| Crystal | Space group | System | lab value | Method | Result |
|---|---|---|---|---|---|
| Ir6WTa | P-6m2, No. 187 | - | - | r2SCAN | unit-cell edge length a 5.526 Å; unit-cell edge length c 4.421 Å |
| Pb3O4 | P42/mbc | Y substituting for Pb (6-fold site), 1 in 12 | - | r2SCAN | unit-cell edge length a 8.900 Å; unit-cell edge length c 6.668 Å; average of the 6 shortest interatomic distances from the doping site 2.264 Å; relative change in volume per atom 0.481 % |
| L12 Pt3Zn | - | - | a = 3.893 Å (L1_2, below about 800 C) | r2SCAN | unit-cell edge length a 3.895 Å; calculated density 18.28 g/cm³; mean nearest-neighbour distance 2.754 Å; mean nearest-neighbour (NN) distance of zinc for a coordination number of 12 2.754 Å |
| Si (silicon) | P21/m, No. 11 | - | - | HSE06 | unit-cell edge length a 6.618 Å; b-axis lattice constant 3.851 Å; unit-cell edge length c 14.74 Å |
| Au5Hf | C2/m, No. 12 | - | - | r2SCAN | unit-cell edge length a 9.252 Å; b-axis lattice constant 3.954 Å; unit-cell edge length c 6.179 Å |
| AuLaS2 | Pnnm, No. 58 | Te_S center, 1 in 16 | - | r2SCAN | unit-cell edge length a 6.336 Å; b-axis lattice constant 7.398 Å; unit-cell edge length c 4.479 Å; mean distance between the dopant and the closest atom 2.574 Å; relative change in volume per atom 1.965 % |
| Al4ZnAg3Sr2 | C222, No. 21 | - | - | r2SCAN | unit-cell edge length a 6.290 Å; b-axis lattice constant 6.309 Å; unit-cell edge length c 10.94 Å |
| Ca2RuRh3Si4 | P-4m2 | - | - | r2SCAN | unit-cell edge length a 4.103 Å; unit-cell edge length c 9.917 Å |
| MgCdZnSe3 | Imm2 | - | - | HSE06 | unit-cell edge length a 4.185 Å; b-axis lattice constant 4.189 Å; unit-cell edge length c 17.87 Å; calculated density 4.655 g/cm³; mean nearest-neighbour distance 2.544 Å; minimum distance between any two atoms 2.493 Å |
| cubic rhenium trioxide | Pm-3m, No. 221 | N_O center, 8.33% N | - | r2SCAN | unit-cell edge length a 3.751 Å; average of the 2 shortest interatomic distances from the doping site 1.835 Å; relative change in volume per atom 0.435 % |
| InAg3P2O8 | C2/m, No. 12 | - | - | HSE06 | unit-cell edge length a 8.762 Å; b-axis lattice constant 5.550 Å; unit-cell edge length c 7.396 Å; calculated density 5.819 g/cm³; mean nearest-neighbour distance 1.734 Å; conventional unit cell angle β 94.43 ° |
| ZnCd5O6 | C2/m, No. 12 | - | - | r2SCAN | unit-cell edge length a 5.679 Å; b-axis lattice constant 9.860 Å; unit-cell edge length c 5.672 Å |